DFT-r2SCAN run on intermetallic Li2AgSn [Fm-3m] finished: L* = 77, CIELAB red-green coordinate a* = 4, CIELAB b* = -19, C* = 19
r2SCAN+rVV10 run on rubidium yttrium plutonium selenide (Rb3Y2PuSe6) [C2/m] finished: me*[010] = 6.7 mₑ, electron effective mass in a direction tilted 8 degrees from the a axis = 31 mₑ
r2SCAN+U+rVV10 run on barium copper cobalt chloride (BaCuCo2Cl8) [P-1] finished: computed smallest direct gap = 0.80 eV
DFT-r2SCAN run on ScCo4B4 [P42/nmc] finished: Fermi-level density of states = 0.32 per eV per atom
DFT-r2SCAN run on intermetallic Ca4LaIn5 [P4/mmm] finished: L* = 82, CIELAB red-green coordinate a* = 2, CIELAB b* = 2, C* = 3
DFT-r2SCAN run on intermetallic Y4InGa12 [Im-3m] finished: real part of the relative permittivity at 633 nm = -15, imaginary permittivity ε″ at 633 nm = 36
r2SCAN+U+rVV10 run on CrRhCl6 [C2] finished: first-neighbor distance r(Rh–Cl) = 2.34 Å, first-neighbor distance r(Cr–Cl) = 2.35 Å
r2SCAN+U run on strontium uranium molybdenum oxide (SrUMoO6) [C2/c] finished: net magnetization = 0.00 μB/atom
r2SCAN+rVV10 run on lanthanum yttrium magnesium nitride (La2YMgN) [P4/mmm] finished: imaginary part of the interband dielectric function at 0.5 eV = 43, imaginary part of the interband dielectric function at 0.75 eV = 27, imaginary part of the interband dielectric function at 1 eV = 17, imaginary part of the interband dielectric function at 1.25 eV = 14, imaginary part of the interband dielectric function at 1.5 eV = 15, imaginary part of the interband dielectric function at 2 eV = 18
r2SCAN+rVV10 run on sodium silver plutonium chloride (NaAgPuCl6) [P-31c] finished: Ag atomic magnetic moment μ(Ag) = -0.04 μ_B, Pu atomic magnetic moment μ(Pu) = 3.91 μ_B
DFT-HSE06 run on Li4Pu3SbS8 [R-3m] finished: computed bandgap = 1.92 eV
DFT-r2SCAN run on Ca2Au3Zn4Al [P-4m2] finished: N_3d(EF) of Ca in states/(eV·Ca atom) = 0.57, N_5d(EF) of Au in states/(eV·Au atom) = 0.072, N_3d(EF) of Zn in states/(eV·Zn atom) = 0.008, N_3p(EF) of Al in states/(eV·Al atom) = 0.66
DFT-r2SCAN run on gadolinium iron boride (Gd5Fe2B6) [R-3m], Gd-155 Mossbauer data finished: mean IS (vs. SmPd3 source) = 0.25 mm/s
DFT-r2SCAN run on intermetallic ZrMn6GaSn5 [P-6m2] finished: normalized volume derivative of the magnetic moment, (V/M)(dM/dV) = 1.01, hydrostatic bulk modulus = 69.1 GPa
r2SCAN+rVV10 shifted to the HSE06 gap run on thallium terbium erbium telluride (Tl3TbEr2Te6) [C2/m] finished: static refractive index n(0) = 3.01, ion-clamped dielectric constant = 9.06, n at 589 nm = 3.50, long-wavelength birefringence = 0.079, double refraction for 589 nm light = 0.078, lowest photon energy with direct absorption coefficient α_dir ≥ 1 μm⁻¹ = 2.38 eV
r2SCAN+rVV10 run on thallium silver copper bromide (TlAgCu2Br4) [I222] finished: magnitude of e²qQ/h at the Cu site = 37.1 MHz, highest Cu NQR frequency = 18.7 MHz, principal EFG component Vzz at the Br site = 14.8 ×10²¹ V/m², η of the EFG at Br = 0.84, magnitude of e²qQ/h at the Br site = 111 MHz, highest Br NQR frequency = 61.5 MHz
DFT-r2SCAN run on intermetallic ZrPd2Au [I4/mmm] finished: magnitude of e²qQ/h at the Pd site = 26.4 MHz, highest Pd NQR frequency = 7.92 MHz
r2SCAN+rVV10 shifted to the HSE06 gap run on C22H32CoN2O10 [P1] finished: principal refractive index at 589 nm (26° from b) = 1.57, principal refractive index at 589 nm (32° from a) = 1.67, refractive index at 36° from [001] at a wavelength of 589 nm = 1.72
DFT-r2SCAN run on AgVOF4 [P21/c] finished: elastic stiffness C11 = 46.7 GPa, elastic stiffness C12 = 24.8 GPa, elastic stiffness C13 = 15.5 GPa, elastic stiffness C22 = 45.8 GPa, elastic stiffness C23 = 19.3 GPa, elastic stiffness C33 = 43.7 GPa
DFT-r2SCAN run on potassium thallium indium oxide (K3Tl2InO6) [C2/m] finished: formation energy = -1.39 eV/atom
DFT-r2SCAN run on HfTiRh [P4/mmm] finished: 450 nm reflectance = 57 %, 550 nm reflectance = 58 %, 633 nm reflectance = 58 %, 650 nm reflectance = 57 %
DFT-r2SCAN run on intermetallic Mg8Ir2Au [C2/m] finished: number of electrons in occupied 5d states per Ir atom = 8.8, Ir 5d-band center vs. EF (occupied states) = -2.23 eV, number of electrons in occupied 5d states per Au atom = 9.8, Au 5d-band center vs. EF (occupied states) = -5.14 eV
DFT-r2SCAN run on intermetallic ZrNb2Al4 [I4/mmm] finished: unscreened free-carrier plasma energy ħω_p = 2.09 eV, minimum principal-axis bare plasma energy ħω_p,min = 2.01 eV, lowest plasmon frequency = 17.58 eV, solar-weighted absorptance of an optically thick sample = 43 %, visible light transmittance of a 10 nm film = 22 %, spectral extent of optical hyperbolicity = 0.00 eV
DFT-r2SCAN run on CaMg2Ag4Zn [R-3m] finished: elastic stiffness C11 = 109 GPa, elastic stiffness C12 = 43.8 GPa, elastic stiffness C13 = 36.1 GPa, elastic stiffness C33 = 49.5 GPa, elastic stiffness C44 = 14.4 GPa, elastic stiffness C14 = -13.9 GPa